Computed values

RPBE gives NbAl3 (space group I4/mmm) (D022 structure, under a constant hydrostatic tension of 2 GPa, in tension along [100], other stresses relaxed, stress and strain counted from the hydrostatic state) a tensile Cauchy stress σ at a strain of 1% of 1.92 GPa, a tensile Cauchy stress σ at a strain of 2.5% of 4.72 GPa, a tensile Cauchy stress σ at a strain of 5% of 9.09 GPa, a tensile Cauchy stress σ at a strain of 7.5% of 13.0 GPa, a tensile Cauchy stress σ at a strain of 10% of 16.3 GPa and a tensile Cauchy stress σ at a strain of 12.5% of 18.8 GPa.
DFT (r2SCAN) predicts that cubic aluminium arsenide (space group F-43m, No. 216) (under a constant hydrostatic tension of 2 GPa, in tension along [111], other stresses relaxed, stress and strain counted from the hydrostatic state) has a tensile Cauchy stress σ at a strain of 1% of 1.32 GPa, a tensile Cauchy stress σ at a strain of 2.5% of 3.23 GPa, a tensile Cauchy stress σ at a strain of 5% of 6.17 GPa, a tensile Cauchy stress σ at a strain of 7.5% of 8.74 GPa, a tensile Cauchy stress σ at a strain of 10% of 10.8 GPa and a tensile Cauchy stress σ at a strain of 12.5% of 12.2 GPa.
RPBE predicts that Al (space group Fm-3m) (under a constant hydrostatic pressure of 8 GPa, in tension along [111], other stresses relaxed, stress and strain counted from the hydrostatic state) (remark: past the first instability in r2SCAN) has a tensile Cauchy stress σ at a strain of 17.5% of 14.8 GPa.
optB88-vdW predicts that orthorhombic elemental phosphorus (space group Cmce, No. 64) (black-phosphorus-type structure, axes a < c < b, in tension along [001], other stresses relaxed) has a tensile Cauchy stress σ at a strain of 15% of 5.52 GPa, a tensile Cauchy stress σ at a strain of 17.5% of 6.04 GPa, a tensile Cauchy stress σ at a strain of 20% of 6.60 GPa, a tensile Cauchy stress σ at a strain of 22.5% of 6.96 GPa, a tensile Cauchy stress σ at a strain of 25% of 7.12 GPa and a tensile Cauchy stress σ at a strain of 27.5% of 7.21 GPa.
DFT (PBEsol) gives an ordered alloy with Hf substituting for 1 of 16 Cu atoms in copper (space group Fm-3m, No. 225) (neutral Cu15Hf cell of symmetry Im-3m, in tension along [110], other stresses relaxed) a tensile Cauchy stress σ at a strain of 7.5% of 3.91 GPa and a tensile Cauchy stress σ at a strain of 10% of 2.20 GPa.
DFT (r2SCAN) predicts that cubic indium monoarsenide (space group F-43m, No. 216) (in uniaxial strain normal to (100), lateral lattice held) has a tensile Cauchy stress σ at a strain of 36% of 15.4 GPa, a tensile Cauchy stress σ at a strain of 39% of 15.4 GPa, a tensile Cauchy stress σ at a strain of 42% of 15.3 GPa and a tensile Cauchy stress σ at a strain of 45% of 15.1 GPa.
DFT (PBEsol) predicts that hexagonal moly disilicide (space group P6_222, No. 180) (C40 structure, in tension along [0001], other stresses relaxed) (remark: treated as a metal, though r2SCAN gives it a small gap) has a tensile Cauchy stress σ at a strain of 1% of 3.62 GPa, a tensile Cauchy stress σ at a strain of 2.5% of 8.56 GPa, a tensile Cauchy stress σ at a strain of 5% of 15.5 GPa, a tensile Cauchy stress σ at a strain of 7.5% of 21.1 GPa, a tensile Cauchy stress σ at a strain of 10% of 25.4 GPa and a tensile Cauchy stress σ at a strain of 12.5% of 28.7 GPa.
DFT (r2SCAN) gives Hf (space group P63/mmc) (in tension along [10-10], other stresses relaxed) (remark: past the first instability in r2SCAN) a tensile Cauchy stress σ at a strain of 22.5% of 13.9 GPa, a tensile Cauchy stress σ at a strain of 25% of 13.6 GPa and a tensile Cauchy stress σ at a strain of 27.5% of 12.8 GPa.
RPBE gives cubic cadmium monosulfide (space group F-43m, No. 216) (in tension along [111], other stresses relaxed) a tensile Cauchy stress σ at a strain of 13.8% of 6.62 GPa and a tensile Cauchy stress σ at a strain of 15% of 6.12 GPa.
RPBE predicts that cubic zirconium(III) nitride (space group Fm-3m, No. 225) (in tension along [110], other stresses relaxed) (remark: past the first instability in r2SCAN) has a tensile Cauchy stress σ at a strain of 22.5% of 39.4 GPa, a tensile Cauchy stress σ at a strain of 25% of 39.8 GPa, a tensile Cauchy stress σ at a strain of 27.5% of 40.3 GPa, a tensile Cauchy stress σ at a strain of 30% of 40.5 GPa, a tensile Cauchy stress σ at a strain of 32.5% of 40.4 GPa and a tensile Cauchy stress σ at a strain of 35% of 40.3 GPa.
DFT (PBEsol) predicts that cubic ruthenium monosilicide (space group Pm-3m, No. 221) (in uniaxial strain normal to (111), lateral lattice held) (remark: past the first instability in r2SCAN) has a tensile Cauchy stress σ at a strain of 9% of 23.5 GPa, a tensile Cauchy stress σ at a strain of 12% of 27.6 GPa, a tensile Cauchy stress σ at a strain of 15% of 30.5 GPa, a tensile Cauchy stress σ at a strain of 18% of 32.4 GPa, a tensile Cauchy stress σ at a strain of 21% of 33.6 GPa and a tensile Cauchy stress σ at a strain of 24% of 34.4 GPa.
DFT (PBEsol) predicts that an ordered alloy with Sn substituting for 1 of 8 Al atoms in aluminium nitride (space group P6_3mc, No. 186) (wurtzite structure, neutral Al7SnN8 cell of symmetry Cm, in tension along [0001], other stresses relaxed) (remark: may be of another magnetic state; the cell distorts with no load, and only one orientation of that was followed) has a tensile Cauchy stress σ at a strain of 13.1% of 29.4 GPa.
RPBE predicts that orthorhombic titanium disilicide (space group Cmcm, No. 63) (C49 structure, axes a < c < b, in tension along [001], other stresses relaxed) (remark: past the first instability in r2SCAN) has a tensile Cauchy stress σ at a strain of 15% of 22.3 GPa, a tensile Cauchy stress σ at a strain of 17.5% of 23.5 GPa, a tensile Cauchy stress σ at a strain of 20% of 24.1 GPa, a tensile Cauchy stress σ at a strain of 21.2% of 23.7 GPa and a tensile Cauchy stress σ at a strain of 22.5% of 4.69 GPa.
DFT (PBEsol) gives cubic palladium (space group Fm-3m, No. 225) (in tension along [111], other stresses relaxed) (remark: past the first instability in r2SCAN) a tensile Cauchy stress σ at a strain of 25% of 26.4 GPa, a tensile Cauchy stress σ at a strain of 27.5% of 26.5 GPa, a tensile Cauchy stress σ at a strain of 30% of 26.3 GPa and a tensile Cauchy stress σ at a strain of 32.5% of 25.8 GPa.
DFT (PBEsol) predicts that an ordered alloy with C substituting for 1 of 8 In atoms in indium monophosphide (space group F-43m, No. 216) (neutral In7CP8 cell of symmetry R3m, in tension along [111], other stresses relaxed) (remark: may be of another magnetic state; the cell distorts with no load, and only one orientation of that was followed) has a tensile Cauchy stress σ at a strain of 15% of 8.69 GPa, a tensile Cauchy stress σ at a strain of 17.5% of 9.02 GPa and a tensile Cauchy stress σ at a strain of 20% of 8.73 GPa.
DFT (PBEsol) predicts that cubic equiatomic cobalt-iron (space group Pm-3m, No. 221) (in tension along [110], other stresses relaxed) (remark: past the first instability in PBEsol) has a tensile Cauchy stress σ at a strain of 15% of 32.4 GPa, a tensile Cauchy stress σ at a strain of 17.5% of 34.9 GPa, a tensile Cauchy stress σ at a strain of 20% of 36.6 GPa, a tensile Cauchy stress σ at a strain of 22.5% of 38.1 GPa, a tensile Cauchy stress σ at a strain of 25% of 38.8 GPa and a tensile Cauchy stress σ at a strain of 27.5% of 38.7 GPa.
DFT (PBEsol) predicts that hexagonal zirconium boride (space group P6/mmm, No. 191) (AlB2-type structure, in tension along [0001], other stresses relaxed) has a tensile Cauchy stress σ at a strain of 30% of 57.8 GPa, a tensile Cauchy stress σ at a strain of 32.5% of 58.0 GPa, a tensile Cauchy stress σ at a strain of 35% of 57.7 GPa, a tensile Cauchy stress σ at a strain of 37.5% of 56.9 GPa and a tensile Cauchy stress σ at a strain of 40% of 56.0 GPa.
DFT (PBEsol) predicts that cubic common salt (space group Fm-3m, No. 225) (in tension along [100], other stresses relaxed) (remark: past the first instability in r2SCAN) has a tensile Cauchy stress σ at a strain of 10.6% of 2.67 GPa, a tensile Cauchy stress σ at a strain of 11.2% of 2.71 GPa, a tensile Cauchy stress σ at a strain of 11.9% of 2.74 GPa, a tensile Cauchy stress σ at a strain of 12.5% of 2.78 GPa, a tensile Cauchy stress σ at a strain of 13.1% of 2.80 GPa and a tensile Cauchy stress σ at a strain of 13.8% of 2.82 GPa.
DFT (PBEsol) predicts that tetragonal elemental tin (space group I4_1/amd, No. 141) (white-tin-type structure, in tension along [100], other stresses relaxed) (remark: so low a stress is rough, and there may be a later peak) has a tensile Cauchy stress σ at a strain of 1% of 0.25 GPa, a tensile Cauchy stress σ at a strain of 1.38% of 0.28 GPa, a tensile Cauchy stress σ at a strain of 1.75% of 0.32 GPa, a tensile Cauchy stress σ at a strain of 2.1% of 0.37 GPa and a tensile Cauchy stress σ at a strain of 2.5% of 0.53 GPa.
RPBE gives CuAl2 (space group I4/mcm) (C16 structure, in tension along [001], other stresses relaxed) a tensile Cauchy stress σ at a strain of 1% of 1.32 GPa, a tensile Cauchy stress σ at a strain of 2.5% of 2.94 GPa, a tensile Cauchy stress σ at a strain of 5% of 5.21 GPa, a tensile Cauchy stress σ at a strain of 7.5% of 5.71 GPa, a tensile Cauchy stress σ at a strain of 8.8% of 5.90 GPa and a tensile Cauchy stress σ at a strain of 10% of 6.72 GPa.
RPBE gives TiAl (space group P4/mmm) (L10 structure, in uniaxial strain normal to (110), lateral lattice held) a tensile Cauchy stress σ at a strain of 1.2% of 2.16 GPa, a tensile Cauchy stress σ at a strain of 3% of 5.07 GPa, a tensile Cauchy stress σ at a strain of 6% of 9.02 GPa and a tensile Cauchy stress σ at a strain of 9% of 12.1 GPa.
DFT (r2SCAN) predicts that an ordered alloy with Y on 1 of 16 Ru sites in Ru (space group P63/mmc) (neutral Ru15Y cell of symmetry P-6m2, in tension along [0001], other stresses relaxed) (remark: run without spin, though a magnetic state lies lower at the highest stress) has a tensile Cauchy stress σ at a strain of 1% of 4.22 GPa, a tensile Cauchy stress σ at a strain of 2.5% of 10.1 GPa, a tensile Cauchy stress σ at a strain of 5% of 18.3 GPa, a tensile Cauchy stress σ at a strain of 7.5% of 24.0 GPa, a tensile Cauchy stress σ at a strain of 10% of 26.8 GPa and a tensile Cauchy stress σ at a strain of 12.5% of 27.8 GPa.
DFT (PBEsol) gives an ordered alloy with Au substituting for 1 of 16 W atoms in wolfram (space group Im-3m, No. 229) (neutral W15Au cell of symmetry Pm-3m, in tension along [100], other stresses relaxed) a tensile Cauchy stress σ at a strain of 11.2% of 19.9 GPa, a tensile Cauchy stress σ at a strain of 12.5% of 19.8 GPa, a tensile Cauchy stress σ at a strain of 15% of 19.8 GPa and a tensile Cauchy stress σ at a strain of 17.5% of 18.2 GPa.
RPBE gives cubic vanadium(III) nitride (space group Fm-3m, No. 225) (in tension along [111], other stresses relaxed) (remark: in r2SCAN the structure is unstable, or nearly so, even before it's strained) a tensile Cauchy stress σ at a strain of 1% of 3.36 GPa, a tensile Cauchy stress σ at a strain of 2.5% of 8.10 GPa, a tensile Cauchy stress σ at a strain of 5% of 15.3 GPa, a tensile Cauchy stress σ at a strain of 7.5% of 21.2 GPa, a tensile Cauchy stress σ at a strain of 10% of 26.0 GPa and a tensile Cauchy stress σ at a strain of 12.5% of 31.3 GPa.